Simulation summary

the gas-phase DEA reaction IrCl3Br + e⁻ → IrCl3 + Br⁻ was studied in PBE0-D3(BJ)//ωB97X-D3(BJ) (remark: not checked against measurements; a ground state's spin is unsure), where its thermochemical threshold energy at 0 K equals -1.38 eV. the gas-phase dissociative electron attachment e⁻ + Ti(C5Me5)(OMe)2 → Ti(C5Me5)(OMe) + OCH3⁻ was studied in PBE0-D3(BJ)//ωB97X-D3(BJ) (remark: not checked against measurements), where its thermochemical threshold energy at 0 K equals 2.95 eV. the gas-phase dissociative ionization e⁻ + Se(SiMe3)Cl → Se(SiMe3) + Cl⁺ + 2 e⁻ was studied in r2SCAN-D4//ωB97X-D3(BJ) (remark: not checked against measurements), where its thermochemical threshold energy at 0 K equals 15.66 eV. Within ωB97M-V//ωB97X-D3(BJ), the gas-phase dissociative electron attachment e⁻ + SeMe(NHMe) → Se(NHMe)⁻ + CH3 (remark: not checked against measurements) is found to have a thermochemical threshold energy at 0 K of 0.93 eV. the electron-induced heterolytic dissociation AgCl(NH3) → AgCl⁻ + NH3⁺ in the gas phase was studied in ωB97M-V//ωB97X-D3(BJ) (remark: not checked against measurements), where its thermochemical threshold energy at 0 K equals 9.90 eV. Within r2SCAN-D4//ωB97X-D3(BJ), the gas-phase dissociative electron attachment e⁻ + GaCl2(OMe) → GaCl(OMe)⁻ + Cl (remark: not checked against measurements) is found to have a thermochemical threshold energy at 0 K of 1.58 eV. Within CCSD(T)//ωB97X-D3(BJ), the gas-phase dissociative electron attachment e⁻ + AsMe2(NCO) → AsMe2⁻ + NCO (remark: not checked against measurements) is found to have a thermochemical threshold energy at 0 K of 2.83 eV. the gas-phase ion-pair formation e⁻ + AlH2(NMe3) → AlH2⁻ + NMe3⁺ + e⁻ was studied in r2SCAN-D4//ωB97X-D3(BJ) (remark: not checked against measurements), where its thermochemical threshold energy at 0 K equals 7.76 eV.